Calculated properties

Task: estimate the B2GP-PLYP-D3(BJ)//ωB97X-D3(BJ) result for the dissociative attachment process e + RuH2F2 → H⁻ + RuHF2 in the gas phase (remark: not checked against measurements).
Answer: thermochemical threshold at 0 K 1.84 eV

Task: estimate the r2SCAN-D4//ωB97X-D3(BJ) result for the gas-phase ion-pair formation e⁻ + tBuNH2 → (CH3)2CNH2⁺ + CH3⁻ + e⁻ (parent molecule: tert-butylamine) (remark: not checked against measurements).
Answer: thermochemical threshold at 0 K 8.53 eV

Task: estimate the B2GP-PLYP-D3(BJ)//ωB97X-D3(BJ) result for the gas-phase dissociative ionization e⁻ + IrCp(NH3) → Ir(NH3) + Cp⁺ + 2 e⁻ (remark: not checked against measurements; spin-contaminated).
Answer: thermochemical threshold at 0 K 11.92 eV

Q: What does CCSD(T)//ωB97X-D3(BJ) give for the Mo(NH2)⁺ + O + 2e⁻ channel in electron ionization of gaseous MoO(NH2) (remark: not checked against measurements; some of this molecule's thresholds have a large triples correction)?
A: The thermochemical threshold at 0 K is 13.40 eV.

Task: estimate the B2GP-PLYP-D3(BJ)//ωB97X-D3(BJ) result for the gas-phase electron-impact dissociative ionization CH3CHF2 + e⁻ → H⁺ + CHF2CH2 + 2e⁻ (parent molecule: 1,1-difluoroethane) (remark: this method's mean absolute error is over its lab check's limit).
Answer: thermochemical threshold at 0 K 17.94 eV

Task: estimate the B2GP-PLYP-D3(BJ)//ωB97X-D3(BJ) result for the gas-phase dissociative electron attachment e⁻ + MoOCl(NEt2) → MoCl(NEt2) + O⁻ (remark: not checked against measurements; a ground state's spin is unsure).
Answer: thermochemical threshold at 0 K 5.37 eV

Q: What does B2GP-PLYP-D3(BJ)//ωB97X-D3(BJ) give for the gas-phase dissociative ionization e⁻ + CoCp(C2H4) → Co(C2H4) + Cp⁺ + 2 e⁻ (remark: not checked against measurements; spin-contaminated; a ground state's spin is unsure)?
A: The thermochemical threshold at 0 K is 12.39 eV.

Q: What does PBE0-D3(BJ)//ωB97X-D3(BJ) give for the gas-phase dissociative electron attachment e⁻ + IrMe(CO) → Ir(CO)⁻ + CH3 (remark: not checked against measurements)?
A: The thermochemical threshold at 0 K is 1.20 eV.

Q: What does ωB97M-V//ωB97X-D3(BJ) give for the CBr⁺ + N + 2e⁻ channel in electron ionization of gaseous BrCN (parent molecule: cyanogen bromide)?
A: The thermochemical threshold at 0 K is 16.78 eV.

Q: What does r2SCAN-D4//ωB97X-D3(BJ) give for the CH2Br⁺ + Br + 2e⁻ channel in electron ionization of gaseous CH2Br2?
A: The thermochemical threshold at 0 K is 11.41 eV.

Task: estimate the ωB97M-V//ωB97X-D3(BJ) result for the dissociative attachment of a free electron to AlH(AsH3) (gas phase, products Al(AsH3)⁻ and H) (remark: not checked against measurements; the neutral has a lower form).
Answer: thermochemical threshold at 0 K 2.71 eV

Task: estimate the ωB97M-V//ωB97X-D3(BJ) result for the gas-phase dissociative electron attachment e⁻ + W(CO)4(PF3) → W(CO)3(PF3)⁻ + CO (remark: not checked against measurements).
Answer: thermochemical threshold at 0 K -0.19 eV

Q: What does PBE0-D3(BJ)//ωB97X-D3(BJ) give for the gas-phase dissociative ionization e⁻ + Ir(MeCp)(C4H6) → Ir(MeCp)⁺ + 1,3-C4H6 + 2 e⁻ (ligand: butadiene) (remark: not checked against measurements)?
A: The thermochemical threshold at 0 K is 11.06 eV.

Task: estimate the r2SCAN-D4//ωB97X-D3(BJ) result for the gas-phase dissociative ionization e⁻ + ZnEt(nPr) → ZnEt + nPr⁺ (rearranged) + 2 e⁻ (remark: not checked against measurements).
Answer: thermochemical threshold at 0 K 9.86 eV

Q: What does ωB97M-V//ωB97X-D3(BJ) give for the gas-phase ion-pair formation e⁻ + Si(O)MeCl → SiMeCl⁺ + O⁻ + e⁻ (remark: not checked against measurements)?
A: The thermochemical threshold at 0 K is 13.15 eV.

Task: estimate the r2SCAN-D4//ωB97X-D3(BJ) result for the gas-phase dissociative electron attachment e⁻ + nBuNH2 → nPr + CH2NH2⁻ (parent molecule: butylamine) (remark: not checked against measurements).
Answer: thermochemical threshold at 0 K 3.78 eV

Task: estimate the r2SCAN-D4//ωB97X-D3(BJ) result for the gas-phase dissociative ionization e⁻ + NMe2Pr → (CH3)2NCH2CH2⁺ (rearranged) + CH3 + 2 e⁻ (parent molecule: N,N-dimethylpropylamine).
Answer: thermochemical threshold at 0 K 8.19 eV

Task: estimate the PBE0-D3(BJ)//ωB97X-D3(BJ) result for the gas-phase dissociative ionization e⁻ + WCl5(OMe2) → WCl5⁺ + Me2O + 2 e⁻ (remark: not checked against measurements).
Answer: thermochemical threshold at 0 K 9.31 eV

Task: estimate the B2GP-PLYP-D3(BJ)//ωB97X-D3(BJ) result for the gas-phase electron-impact dissociative ionization TaHF3 + e⁻ → H⁺ + TaF3 + 2e⁻ (remark: not checked against measurements).
Answer: thermochemical threshold at 0 K 16.10 eV

Task: estimate the ωB97M-V//ωB97X-D3(BJ) result for the gas-phase dissociative electron attachment e⁻ + Se(SiH3)Cl → Se(SiH3) + Cl⁻ (remark: not checked against measurements).
Answer: thermochemical threshold at 0 K -1.06 eV

Q: What does B2GP-PLYP-D3(BJ)//ωB97X-D3(BJ) give for the gas-phase dissociative electron attachment e⁻ + SiPh(OMe)2 → SiPh(OMe)⁻ + OCH3 (remark: not checked against measurements)?
A: The thermochemical threshold at 0 K is 2.81 eV.

Task: estimate the r2SCAN-D4//ωB97X-D3(BJ) result for the gas-phase dissociative ionization e⁻ + LaH(OMe)2 → La(OMe)2⁺ + H + 2 e⁻ (remark: not checked against measurements).
Answer: thermochemical threshold at 0 K 7.45 eV

Task: estimate the B2GP-PLYP-D3(BJ)//ωB97X-D3(BJ) result for the gas-phase dissociative ionization e⁻ + PhNMe2 → C7H8N (SMILES C[N]c1ccccc1) + CH3⁺ + 2 e⁻ (parent molecule: N,N-dimethylaniline) (remark: this method's mean absolute error is over its lab check's limit; spin-contaminated).
Answer: thermochemical threshold at 0 K 12.83 eV

Q: What does B2GP-PLYP-D3(BJ)//ωB97X-D3(BJ) give for the gas-phase dissociative electron attachment e⁻ + Te(SiMe3) → Te + SiMe3⁻ (remark: not checked against measurements)?
A: The thermochemical threshold at 0 K is 2.14 eV.